Computed values

According to r2SCAN+rVV10, trigonal LaCeGeCl2 (space group P3m1) has a shortest Ce–Cl bond length of 2.91 angstrom, a shortest La–Cl bond length of 2.95 angstrom and a shortest Ce–Ge bond length of 3.05 angstrom.
According to DFT-r2SCAN, monoclinic Cm3SiS6Cl (space group P21) has a volume of 22.6 Å^3/atom.
At the DFT-r2SCAN level, rhombohedral K2LiRh3F12 (space group R-3m) shows an energy spacing of the two uppermost valence bands of 0.01 eV.
According to DFT-r2SCAN, tetragonal ZrPd2Pt5 (space group I4/mmm) has a bulk modulus B0 of 224 GPa.
According to DFT-r2SCAN, hexagonal Ni2HfSi (space group P63/mmc) has a worst-axis resistivity scaling figure of merit ρ0 × λ of 21.1 ×10⁻¹⁶ Ω m² and a degree of spin polarization of the current of 12 %.
At the DFT-r2SCAN level, orthorhombic Cu2VO4(OH) (space group P212121) shows a ΔEf of -1.50 eV atom⁻¹.
According to r2SCAN+U, rhombohedral Bi2FeAlO6 (space group R3) has a computed Eg of 2.53 eV.
According to DFT-r2SCAN, rhombohedral Ag3SeF (space group R3) has a modulus of rigidity of 11.2 GPa, an E-modulus of 31.0 GPa, a ν of 0.38, a density of 6.93 g/cm³, a bulk modulus under hydrostatic loading of 41.0 GPa and a universal elastic anisotropy (AU) of 1.1.
According to DFT-r2SCAN, orthorhombic BaAuZn2Al (space group Imm2) has a 5p-projected electron count per Ba site in the occupied bands of 6.0, a centre of gravity of the occupied Ba 5p states with respect to the Fermi energy of -13.52 eV, a 5d-projected electron count per Au site in the occupied bands of 9.7, a centre of gravity of the occupied Au 5d states with respect to the Fermi energy of -4.95 eV, a 3d-projected electron count per Zn site in the occupied bands of 10 and a centre of gravity of the occupied Zn 3d states with respect to the Fermi energy of -7.42 eV.
At the r2SCAN+rVV10 level, RbNb4Br11 (space group Pmma) shows a shortest Nb–Br bond length of 2.55 angstrom and a shortest Rb–Br bond length of 3.59 angstrom.
At the DFT-r2SCAN level, cubic NbMn4Rh (space group F-43m) shows a log-log slope of magnetic moment versus volume of 1.57 and a bulk modulus under hydrostatic loading of 98.2 GPa.
According to DFT-r2SCAN, tetragonal Sc3AuGa2 (space group P4/mmm) has an elastic stiffness constant C11 of 118 GPa, an elastic stiffness constant C12 of 85.8 GPa, an elastic stiffness constant C13 of 76.6 GPa, an elastic stiffness constant C33 of 121 GPa, an elastic stiffness constant C44 of 62.4 GPa and an elastic stiffness constant C66 of 55.1 GPa.